| crystal | symmetry | theory | calculated energy band gap [eV] |
|---|---|---|---|
| monoclinic ThTa$_{2}$O$_{7}$ | C2/m | DD-r2SCANH with spin-orbit coupling | 4.9 |
| hexagonal BaGa$_{2}$O$_{4}$ | P6$_{3}$ | r2SCANh | 4.7 |
| rhombohedral PbHf(BO$_{3}$)$_{2}$ | R$\bar{3}$ | HSE06 | 5.6 |
| Sc3Cu4Si4 | Immm | r²SCAN | 0.0 |
| orthorhombic CaAgAs | Pnma | r²SCAN | 0.1 |
| Ba2Ru3O10 | C2/m | r²SCAN | 0.0 |
| monoclinic ZrSnO$_{4}$ | P2/c | r2SCAN+rVV10 | 4.2 |
| tetragonal Ag$_{3}$Ga$_{3}$SiS$_{8}$ | P$\bar{4}$ | HSE06 | 2.9 |